Compound, Space group, Case, Theory, Remark, Energy of substitution [eV]
Nb₅Si₃ (pentaniobium trisilicide), Fmmm, "bismuth dopant on a niobium site (Bi_Nb) (4-fold site), 1 in 20", PBEsol, -, 5.32
magnesium rhodium gallium boride (Mg₂Rh₅GaB₂), P4/mbm, "indium dopant on a gallium site (In_Ga), 1 in 4", HSE06, -, 1.16
In₅Ga₃Se₄S₄, P1, "iodine dopant on a selenium site (I_Se) (site 2 of 4), 1 in 8", vdW-DF3-opt2, doubtful: it includes the strain energy of another functional's geometry, 0.92
CrB-type tantalum monoboride, -, "vanadium dopant on a tantalum site, 1 in 14", r²SCAN+SOC, doubtful: it includes the strain energy of another functional's geometry, 0.29
orthorhombic mercury monoxide, -, "cadmium dopant on a mercury site (Cd_Hg), 1 in 16", rVV10, -, -1.23
CaWO₄ (calcium wolframate), C2/c, "lutetium dopant on a calcium site (Lu_Ca), 1 in 4", r2SCAN, -, 0.36
Sc-Fe-Co compound Sc₄FeCo₃, I4/mmm, "gallium dopant on a cobalt site (Ga_Co) (site 1 of 2), 1 in 12", HSE06, -, -0.61
InGa₃As₂Sb₂, C2, "aluminum dopant on an indium site (Al_In), 1 in 4", HSE06, -, -0.32
DyPdBi, F-43m, "Pb substituting for Bi, 1 in 8", MACE-MPA-0 (machine-learned potential), -, 0.66
SrMg2Rh, Cmcm, "In substituting for Mg, 1 in 16", SG4, doubtful: it includes the strain energy of another functional's geometry, -0.53
TaPd, P4/nmm, "Pt substituting for Pd, 1 in 16", SevenNet-l3i5 (machine-learned potential), -, -0.39
Cu-Zn compound Cu₆Zn, R3̄, "mercury dopant on a zinc site (Hg_Zn), 1 in 4", LDA, doubtful: it includes the strain energy of another functional's geometry, 0.50
NaH2S2O4, C2, "Se substituting for S (2-fold site), 1 in 8", WC, doubtful: it includes the strain energy of another functional's geometry, 0.38
calcium titanium oxide (CaTi₂O₄), Cmcm, "zirconium dopant on a titanium site (Zr_Ti), 1 in 12", PBEsol, -, 0.01
Mg-Rh-Pt compound Mg₆Rh₂Pt, P3̄m1, "copper dopant on a rhodium site (Cu_Rh), 1 in 8", PBEsol, -, 1.17
Ta₂GaC MAX phase, P6₃/mmc, "aluminum dopant on a tantalum site (Al_Ta), 1 in 16", vdW-DF3-opt2, doubtful: it includes the strain energy of another functional's geometry, 1.72
In-Ga compound InGa₂, Fd3̄m, "lead dopant on an indium site (Pb_In), 1 in 8", r²SCAN+rVV10, -, 0.04
tetragonal yttrium orthoniobate, I4₁/a, "manganese dopant on a niobium site (Mn_Nb), 1 in 10", BLYP, doubtful: it includes the strain energy of another functional's geometry, 4.83
Nb₂MoSe₂Te₄, P3m1, "chlorine dopant on a selenium site (Cl_Se) (site 1 of 2), 1 in 8", r2SCAN, doubtful: it includes the strain energy of another functional's geometry, 0.41
iridium palladium nickel silicide (IrPdNi₂Si₂), P4mm, "bismuth dopant on a silicon site (Bi_Si) (next to 1 Ir, 4 Ni and 4 Pd), 1 in 8", vdW-DF3-opt1, doubtful: it includes the strain energy of another functional's geometry, 2.95
Hf₃Sn₂S₃Se₇, P3m1, "arsenic dopant on a sulfur site (As_S) (site 2 of 3), 1 in 9", PET-OMat-S (machine-learned potential), doubtful: it includes the strain energy of another functional's geometry, 2.58
Ti₃Ta₄SiC₄, P3m1, "molybdenum dopant on a tantalum site (Mo_Ta) (site 1 of 4), 1 in 16", HSE06, doubtful: it includes the strain energy of another functional's geometry, 0.47
Zn₂STe, R3m, "arsenic dopant on a sulfur site (As_S) (site 1 of 2), 1 in 8", PBEsol, -, 1.64
CaRuPtSi2, I-4m2, "Al substituting for Si, 1 in 10", optB88-vdW, doubtful: it includes the strain energy of another functional's geometry, 0.10
indium gallium nitride (InGaN₂), R3m, "selenium dopant on a nitrogen site (Se_N) (next to 1 Ga and 3 In), 1 in 14", PBEsol, -, 1.88
Sc2RhGa8, Cmmm, "Ta substituting for Sc, 1 in 6", LDA, doubtful: it includes the strain energy of another functional's geometry, 2.07
La3B2N4, Immm, "F substituting for N, 1 in 16", SevenNet-0 (machine-learned potential), -, -2.20
hexagonal GST147, -, "silicon dopant on an antimony site (Si_Sb) (site 1 of 2), 1 in 16", rVV10, -, 0.81
hafnium niobium selenide (HfNb₂Se₆), -, "tantalum dopant on a niobium site (Ta_Nb) in a sheet, 1 in 6", vdW-DF3-opt2, doubtful: it includes the strain energy of another functional's geometry, -0.13
Cu3Au-type PtCu₃, -, "lithium dopant on a copper site (Li_Cu), 1 in 24", LDA, doubtful: it includes the strain energy of another functional's geometry, -0.59
gamma-Nb₄N₃, -, "rhenium dopant on a niobium site (Re_Nb) (5-fold site), 1 in 20", optB88-vdW, doubtful: it includes the strain energy of another functional's geometry, 2.71
half-Heusler NiMnSb, -, "palladium dopant on a nickel site (Pd_Ni), 1 in 8", PET-OMat-S (machine-learned potential), -, -0.08